Calculated properties

formula; space group; case; functional; remark; M_tot(with vacancy) − M_tot(pristine) [Bohr magnetons]
Li13MgScZr6N14; P3; neutral nitrogen-site vacancy; r2SCAN meta-GGA; -; 0.00
CuTi35N36; P4/mmm; neutral nitrogen-site vacancy; r2SCAN meta-GGA; -; 0.00
lanthanum stannate; Fd-3m; neutral oxygen-site vacancy; r²SCAN+rVV10; -; 0.00
Li5CoN3; C2221; neutral nitrogen-site vacancy; r2SCAN meta-GGA; -; 0.35
AcGaO3; R-3c; neutral O vacancy; r2SCAN meta-GGA; -; 0.00
BaZn2(AsO4)2; R-3; neutral oxygen-site vacancy; DFT (PBEsol); -; 0.00
HgHfSe2; P-3m1; neutral selenium-site vacancy; r²SCAN+rVV10; -; 0.00
Pd2USe4; I41/a; neutral selenium-site vacancy; r2SCAN meta-GGA; -; 0.00
MgZnO2; I41/amd; neutral oxygen-site vacancy; HSE06 hybrid DFT; -; 0.00
CuAu2NbSe4; P-42m; neutral copper-site vacancy; r²SCAN+rVV10; -; 0.00
Pd2VO6; P42/mnm; neutral oxygen-site vacancy; r2SCAN meta-GGA; -; 2.06
Li8NbO6; P-1; neutral oxygen-site vacancy; r2SCAN meta-GGA; -; 0.00
In2AlSb3; I-4m2; neutral indium-site vacancy; r²SCAN+rVV10; -; 0.00
La3ThV4O12; Pm; neutral oxygen-site vacancy; r2SCAN meta-GGA; -; 0.00
NaSr15Ir8Ta8O48; I-4; neutral oxygen-site vacancy; r2SCAN meta-GGA; -; 0.88
Sr2CuVO6; Fm-3m; neutral oxygen-site vacancy; r2SCAN meta-GGA; -; 2
KCu3Ge4Si3S12; P-43n; neutral germanium-site vacancy; r²SCAN+rVV10; -; 1.95
Y2AlN3; Pnma; neutral nitrogen-site vacancy; r2SCAN meta-GGA; -; 0.00
Nd7ThRu8O24; Pm; neutral oxygen-site vacancy; r2SCAN meta-GGA; 4f moments left out; 0.30
Ag22Cu8TiTa8MoTe36Se4; P-4; neutral copper-site vacancy; r²SCAN+rVV10; -; 0.00
LuV31C31H; C2/m; neutral hydrogen-site vacancy; r2SCAN meta-GGA; -; 0.00
Cs9Ag3As2I6; R-3m; neutral I vacancy; r²SCAN+rVV10; -; 1
Sr3Ca2As2Te2; R-3m; neutral Te vacancy; r²SCAN+rVV10; -; 0.00
MgAl2N2; R-3m; neutral nitrogen-site vacancy; r2SCAN meta-GGA; -; 0.00